DFT results

formula; space group; case; theory; remark; result
Rh₅Al; -; film, in (101) orientation,, approx. thickness: 11 Å, orientation: {331} (parent cubic basis); r²SCAN; -; vacuum work function 4.54 eV
HgZnSe2; Cm; -; HSE; -; "lattice constant a 13.89 Å; lattice constant b 4.181 Å; lattice constant c 7.292 Å; ρ 6.743 g/cm3; mean nearest-neighbor separation 2.521 Å; cell angle beta (conventional cell) 99.68 deg"
TiRuRhAl; F-43m; -; GGA-PBEsol; -; calculated band gap 0.00 eV
SnSi₂Ge₃; Cc; Snᵢ[0], 36-atom supercell; HSE; -; "calculated widest band gap in the vicinity of the Fermi level 0.466 eV; calculated occupied-unoccupied gap 0.000 eV"
BeTlCl₃(001) surface; C2/m; 10.5 Å thick film; HSEsol; -; calculated Eg^dir 5.323 eV
CdZn₂Se₃; P2₁/m; nanosheet, 1 layer thick; HSE06+D3; -; CBM depth below vacuum 3.45 eV
InGeGaTe₃; P3m1; V_Te[0] (next to 3 Ga and 3 In), 24-atom host supercell, chemical potentials taken from the elemental phases; GGA-PBEsol; doubtful; ΔEf 1.42 eV
GdSbO₄; P2/c; -; HLE17; -; maximum spin magnetic moment on a single atom 6.656 μ_B